gaseous HfCl(NMe2), name: chloro(dimethylamido)hafnium | PBE0-D3(BJ)//ωB97X-D3(BJ) (remark: not checked against measurements; the spin-orbit correction may lower a closed shell slightly too much) | VIE: 6.66 eV | adiabatic ionization energy: 6.35 eV | EA (vertical): 0.55 eV | EA_adiab: 0.66 eV
(111)-oriented bixbyite Sc2O3 with a clean surface, reaction Sc(HCOO)2* + HCOOH(g) → Sc(HCOO)3* + H* (on O) at a top Sc atom (originally bonded to 5 O), A = 1.67 nm² per surface cell | RPBE//r2SCAN+rVV10 (remark: not checked against measurements; a state may be metastable; the last uptake includes an O atom's return to its site) | reaction energy ΔE for taking up the ligand: -1.11 eV
the reaction SiBrI* → SiBr* + I* on Si-terminated TaSi2(10-12) | harmonic transition-state theory on r2SCAN+rVV10//rev-vdW-DF2 (remark: the same calculation in rev-vdW-DF2 missed its lab check on barriers) | log10 of the forward rate coefficient in s⁻¹ at 200 °C: 12.3 | log10 of the forward rate coefficient in s⁻¹ at 300 °C: 12.4 | log10 of the forward rate coefficient in s⁻¹ at 400 °C: 12.4
otherwise H-terminated Ge(001)-(2×1), reaction SiCl2(g) → SiCl2* (addition to dangling bonds; the Si atom bridges the two sites) at the two atoms of one dimer (bare Ge and bare Ge), lateral cell area of 2.56 nm² | r2SCAN+rVV10 (remark: this method missed its lab check on barriers; no saddle was found; the barrier from the intact adsorbed state is unknown) | barrier height with respect to the start of the path: 0.00 eV
diamond (carbon), interstitial H atom | r2SCAN | Q_Bader(H), q = +1: 0.02 e | Q_Bader(H), q = 0: 0.10 e | Q_Bader(H), q = -1: 0.24 e
reaction CHCHCH* + O* → CHCHC* + OH* on the Rh(211) surface | harmonic transition-state theory on RPBE//rev-vdW-DF2 | log10 k_fwd (s⁻¹ per site, unit coverages) at 200 °C: 1.5 | log10 k_fwd (s⁻¹ per site, unit coverages) at 300 °C: 3.5 | log10 k_fwd (s⁻¹ per site, unit coverages) at 400 °C: 4.9 | log₁₀(k_−1/s⁻¹), reverse step, per site with θ = 1 for each reacting adsorbate, T = 300 °C: -3.0
second transition state in the aqueous cleavage of the Si-O bond of SiH(SiH3)2-OH (a cluster model of silicon) by F⁻, 3 further explicit waters, etchant at 1 mol/L, associative path; at this point: Si-O breaks and 2 H transfers | B3LYP-D4/C-PCM | length of the Si–O bond to the leaving group: 2.506 Å | imaginary frequency magnitude: 698 1/cm
a-InGaZnO (In:Ga:Zn = 1:3:6), O atom (bonded to 1 Ga and 2 Zn; 2.88 Å from the defect) at an O vacancy holding one H (charge +1; as H on metal; the missing O was bonded to 1 In and 2 Zn; nearest metals Zn at 1.9 Å, In at 2.1 Å, Zn at 2.4 Å, Zn at 3.0 Å and Zn at 3.0 Å) | LAK on r2SCAN geometries (remark: such values missed their lab check; a learned potential made the glass; the sign means little, as η is near 1) | C_Q (e²qQ/h) of ¹⁷O: 1.84 MHz